crystal; space group; case; functional; result
LaFBrI; R3m, #160; -; RPA@r2SCAN; formation energy -2.89 eV per atom
Ag2Pt5Pd; Immm, #71; [001] axis strained by +1.6%, remaining dimensions unchanged; DFT (r2SCAN); "near-Fermi-level density of states (DOS, window half-width ≈ 0.2 eV) 0.872 states/eV per atom; elastic strain energy 3.336 meV atom⁻¹; σ (uniaxial, tension positive) 4.113 GPa"
LiNaTeO4; I-4, #82; -; evGW0@r2SCAN; calculated band-gap energy 6.81 eV
SnZrSeTe3; P3m1, #156; -; r2SCAN+rVV10; near-Fermi-level density of states (DOS, window half-width ≈ 0.2 eV) 0.486 states/eV per atom
AgCu3ScMg; R3m, #160; -; DFT (LDA); near-Fermi-level density of states (DOS, window half-width ≈ 0.4 eV) 0.528 states/eV per atom
InGa4P5; I-4m2; on the lattice of InGa4As5; HSEsol; calculated direct band gap 1.355 eV
Li3BiSe3S; Cm; -; hybrid DFT (HSE06); calculated band-gap energy 1.52 eV
GaNiLa2; P4/mmm, #123; -; DFT (PBEsol); "near-Fermi-level density of states (DOS, window half-width ≈ 0.2 eV) 0.787 states/eV per atom; mean carrier speed at the Fermi energy 3.654 10⁵ m/s; Voigt–Reuss–Hill shear modulus 18.06 GPa; Hill-averaged Young's modulus 49.49 GPa; C11 94.86 GPa; C12 45.73 GPa"